{"compound": "(001)-oriented Mn₄YLaSi₄ surface", "space_group": "P4/mmm", "method": "RPBE", "DFT (RPBE) adsorption energy for H* [eV]": -0.23, "DFT (RPBE) adsorption energy for N* [eV]": -1.48, "RPBE adsorption energy difference E_ads(H) − E_ads(N) [eV]": 1.258}
{"compound": "(0001)-oriented pentacopper silicide surface", "space_group": "P6̄2m", "system": "slab: large", "method": "RPBE", "DFT (RPBE) adsorption energy for H* [eV]": -0.26, "*CH₃ adsorption energy ΔE from RPBE [eV]": 1.03, "RPBE adsorption energy difference ΔE_H − ΔE_CH₃ [eV]": -1.29}
{"compound": "HfTiN", "space_group": "P4/nmm", "system": "(001) surface, slab: large", "method": "RPBE", "DFT (RPBE) adsorption energy for H* [eV]": -0.692}
{"compound": "(001)-oriented GaHg₂AgTe₄ surface", "space_group": "I4̄2m", "method": "RPBE", "remark": "relaxed again to a volume 10% larger than its try's", "DFT (RPBE) adsorption energy for H* [eV]": 1.14}
{"compound": "(0001)-oriented Sn₄As₃ surface", "space_group": "R3̄m", "method": "RPBE", "DFT (RPBE) adsorption energy for H* [eV]": 0.26, "*OH adsorption energy ΔE from RPBE [eV]": 0.17, "RPBE adsorption energy difference ΔE_H − ΔE_OH [eV]": 0.09}
{"compound": "Sn₄Cu₈Sr₃", "space_group": "P6₃mc", "method": "RPBE", "DFT (RPBE) adsorption energy for H* [eV]": -0.49}
{"compound": "Pr2Ni12As7", "space_group": "P-6", "system": "(10-10) surface", "method": "RPBE", "DFT (RPBE) adsorption energy for H* [eV]": -0.57, "*CH₃ adsorption energy ΔE from RPBE [eV]": 0.60, "RPBE adsorption energy difference ΔE_H − ΔE_CH₃ [eV]": -1.18}
{"compound": "(101̄0)-oriented Co₅Ba₅O₁₄ surface", "space_group": "P3̄m1", "method": "RPBE", "DFT (RPBE) adsorption energy for H* [eV]": -1.44}
{"compound": "(110)-oriented NiFe₇ surface", "space_group": "Im3̄m", "method": "RPBE", "DFT (RPBE) adsorption energy for H* [eV]": -0.52, "*CH₃ adsorption energy ΔE from RPBE [eV]": 0.62, "RPBE adsorption energy difference ΔE_H − ΔE_CH₃ [eV]": -1.13}
{"compound": "ZrAl4C4", "space_group": "P-3m1", "system": "(0001) surface", "method": "RPBE", "DFT (RPBE) adsorption energy for H* [eV]": -0.45}
{"compound": "(211)-oriented Au₃Cs₄ surface", "space_group": "I4̄3d", "method": "RPBE", "remark": "relaxed again to an a axis 8% longer than its try's", "DFT (RPBE) adsorption energy for H* [eV]": 0.23}
{"compound": "Ca3Pd4P4", "space_group": "Pmmm", "system": "(112) surface", "method": "RPBE", "DFT (RPBE) adsorption energy for H* [eV]": -0.14}
{"compound": "(0001)-oriented Tl₂Pd₃S₂ surface", "space_group": "R3̄m", "method": "RPBE", "remark": "relaxed again to a volume 10% larger than its try's", "DFT (RPBE) adsorption energy for H* [eV]": 0.25}
{"compound": "Zr10Ga3Bi3", "space_group": "P-62m", "system": "(0001) surface", "method": "RPBE", "DFT (RPBE) adsorption energy for H* [eV]": -1.351}
{"compound": "(110)-oriented Zn₃TeS₂ surface", "space_group": "Cmc2₁", "method": "RPBE", "DFT (RPBE) adsorption energy for H* [eV]": 1.62}
{"compound": "(101̄0)-oriented CuZr₅Sb₃ surface", "space_group": "P6₃/mcm", "method": "RPBE", "DFT (RPBE) adsorption energy for H* [eV]": -0.94}
{"compound": "(101)-oriented Sb₅Se surface", "space_group": "Imm2", "method": "RPBE", "DFT (RPBE) adsorption energy for H* [eV]": 0.57, "*OH adsorption energy ΔE from RPBE [eV]": 0.70, "RPBE adsorption energy difference ΔE_H − ΔE_OH [eV]": -0.12}
{"compound": "(010)-oriented Ti₅HfN₅ surface", "space_group": "C2/m", "method": "RPBE", "DFT (RPBE) adsorption energy for H* [eV]": -0.50}
{"compound": "(0001)-oriented PdRh surface", "space_group": "R3̄m", "method": "RPBE", "DFT (RPBE) adsorption energy for H* [eV]": -0.22, "DFT (RPBE) adsorption energy for O* [eV]": 1.65, "RPBE adsorption energy difference E_ads(H) − E_ads(O) [eV]": -1.87}
{"compound": "Sc4FeAl3", "space_group": "P4/mmm", "system": "(110) surface, slab: large", "method": "RPBE", "DFT (RPBE) adsorption energy for H* [eV]": -1.15, "*CH₃ adsorption energy ΔE from RPBE [eV]": -0.21, "RPBE adsorption energy difference ΔE_H − ΔE_CH₃ [eV]": -0.94}
{"compound": "(112)-oriented Ag₄Mg₇Ca₃ surface", "space_group": "C2/m", "method": "RPBE", "DFT (RPBE) adsorption energy for H* [eV]": -0.30, "*CO adsorption energy ΔE from RPBE [eV]": -0.36, "RPBE adsorption energy difference ΔE_H − ΔE_CO [eV]": 0.06}
{"compound": "Ga₉Ni₂Y₃", "space_group": "Immm", "method": "RPBE", "remark": "−0.38 eV on another face", "DFT (RPBE) adsorption energy for H* [eV]": -0.15}
{"compound": "(010)-oriented CrTiO₄H surface", "space_group": "Pmc2₁", "method": "RPBE", "DFT (RPBE) adsorption energy for H* [eV]": -0.03}
{"compound": "(110)-oriented elemental barium surface", "space_group": "Im3̄m", "method": "RPBE", "DFT (RPBE) adsorption energy for H* [eV]": -0.495}